DFT results

ordered HfSi0.5Sn0.5 [P2_1/m]; PBE; calculated band gap Eg: 0.00 eV
hcp Rh [P63/mmc], (10-11) surface, 8.2 Å film; PBE; near-Fermi-level density of states (DOS, window half-width ≈ 0.2 eV): 1.748 states/eV per atom
TcO2(010) surface [P2_1/c], 4.8 Å film; revPBE; near-Fermi-level density of states (DOS, window half-width ≈ 0.2 eV): 0.501 states/eV per atom
rock-salt CdS [Fm-3m], copper atom occupying a cadmium lattice site (Cu_{Cd}), 1 in 16; LDA (remark: doubtful); net magnetic moment of the simulation cell (spin only): 0.000 μB; largest on-site spin moment: 0.000 μB
ordered Zr0.25Ti1.75N [Amm2], neutral missing nitrogen atom (V_{N}) (site 2 of 3), 24-atom cell, from the pure elements; PBEsol (remark: doubtful: it includes the strain energy of another functional's geometry); formation energy: 5.16 eV
Zr10SiAsSb6 [P-31m]; LDA; near-Fermi-level density of states (DOS, window half-width ≈ 0.4 eV): 0.494 states/eV per atom; ΔH_mix relative to Zr5SiSb3 (P63/mcm) and Zr5AsSb3 (P63/mcm): 0.272 meV atom⁻¹
C49 TiSi2(001) surface, 3.6 Å film; PBE; average nearest-neighbor distance ⟨dNN⟩: 2.457 Å; separation of the film's two opposite outermost atomic planes: 2.027 Å; minimum nearest-neighbour distance: 2.371 Å
dhcp Co(0001) surface, 4.0 Å film; r2SCAN (remark: doubtful: it includes the strain energy of another functional's geometry); surface formation energy: 2.23 J/m2 [measured: Co (Fm-3m): mean surface energy 2.282 J/m² (high temperature, near melting point)]
PtNiSi2 [Pmn21], (100) surface, 5.2 Å film; PBEsol; surface formation energy: 1.86 J/m2
RuCo3Ni2 [Pmmm]; PBEsol; near-Fermi-level density of states (DOS, window half-width ≈ 0.2 eV): 1.313 states/eV per atom; spin polarisation of the electronic states near the Fermi level: -30.79 %; shear modulus (VRH average): 108.2 GPa; VRH-averaged elastic modulus E: 282.7 GPa; largest on-site spin moment: 1.639 μB; Poisson's ratio (Voigt–Reuss–Hill average): 0.306
fcc Cu; PBEsol; unit-cell parameter a: 3.568 Å; ρ_calc: 9.291 g/cm³; average nearest-neighbor distance ⟨dNN⟩: 2.523 Å; average bond length from Cu to its 12 closest atoms: 2.523 Å [measured: a = 3.615 Å (fcc), density 8900 kg/m³, or 8.9 g/cm³ (300 K)]
MoN [P6_3/mmc], tungsten atom occupying a molybdenum lattice site (W_{Mo}) (site 2 of 2), 1 in 16; MACE-MPA-0 (machine-learned potential); ΔE_sub: 0.31 eV
Ni2In3 [P-3m1], (10-10) surface, 3.8 Å film; PBE; surface formation energy: 1.10 J/m2
Sn3ZnO4 [Pmm2]; LDA; bulk modulus B0: 36 GPa
ordered Al0.5Ga1.5O3 [Cm]; PBE (remark: doubtful: it includes the strain energy of another functional's geometry); E_f: -2.04 eV/atom
c-BN; PBE+D3; calculated maximum bandgap in the neighbourhood of the Fermi energy: 4.478 eV; calculated energy of the lowest unoccupied state relative to the highest occupied state: 4.478 eV [measured: band gap 6.4 eV (zincblende, 300 K)]
vaesite (NiS2), (001) surface, 5.5 Å film; PBE; near-Fermi-level density of states (DOS, window half-width ≈ 0.2 eV): 0.591 states/eV per atom
ordered Al0.25In0.75P [P-43m], neutral phosphorus self-interstitial (P_{i}), 32-atom cell, from the pure elements; SevenNet-l3i5+D3(BJ) (machine-learned potential); formation energy: 1.90 eV
orthorhombic NiSi(100) surface [Pnma], 10.2 Å film; PBE; workfunction: 4.76 eV [measured: NiSi (Pnma): work function 4.84 eV]
ordered PbS0.25Se0.75(110) surface [P4/mmm], 9.1 Å film; PBE (remark: doubtful: it includes the strain energy of another functional's geometry); surface formation energy: 0.26 J/m2
LaGeSn [I-4m2], (100) surface, 8.7 Å film; LDA (remark: doubtful: it includes the strain energy of another functional's geometry); surface formation energy: 0.90 J/m2
CuAu-ordered Al0.5Ga0.5N [P-4m2]; PBEsol; maximum zone-centre vibrational frequency of the computational cell: 700.6 cm-1; ΔH_mix relative to GaN (F-43m) and AlN (F-43m): 1.487 meV atom⁻¹
WIrO4(010) surface [Cmmm], 6.6 Å film; LDA; average nearest-neighbor distance ⟨dNN⟩: 1.956 Å; separation of the film's two opposite outermost atomic planes: 5.958 Å; minimum nearest-neighbour distance: 1.934 Å
Si2N2O [Cmc2_1], neutral missing silicon atom (V_{Si}), 30-atom cell; PBEsol; mean radial shift ⟨Δr⟩ of the defect's first neighbours (negative if inward): 0.091 Å; largest host-atom relaxation distance: 0.231 Å
SnSSe [I41md]; PBEsol; unit-cell parameter a: 7.476 Å; unit cell dimension c: 10.59 Å; ρ_calc: 5.158 g/cm³; average nearest-neighbor distance ⟨dNN⟩: 2.619 Å; minimum nearest-neighbour distance: 2.584 Å
ordered InSe0.5S0.5 [Cm]; PET-MAD-S 1.6+D3(BJ) (machine-learned potential); average volume per atom: 27.8 Å^3/atom
YSc3In2P3N3 [C2/m]; LDA; average volume per atom: 16.8 Å^3/atom
Sc5InN6 [C2/m], neutral nitrogen self-interstitial (N_{i}), 24-atom cell, from the pure elements; PBE; formation energy: 3.75 eV
W2MoSi6 [Fmmm], neutral missing tungsten atom (V_{W}), 27-atom cell, from the pure elements; r2SCAN+SOC (remark: doubtful: it includes the strain energy of another functional's geometry); formation energy: 3.60 eV
hexagonal CsMgCl3, neutral cesium self-interstitial (Cs_{i}), 30-atom cell; LDA; net magnetic moment of the simulation cell (spin only): 0.930 μB; largest on-site spin moment: 0.411 μB
W2MoTaN4(11-20) surface [P3m1], 7.2 Å film; PBE; workfunction: 4.32 eV
TiFeCl6 [R3]; MACE-MPA-0 (machine-learned potential) (remark: doubtful: it includes the strain energy of another functional's geometry); E_f: -1.34 eV/atom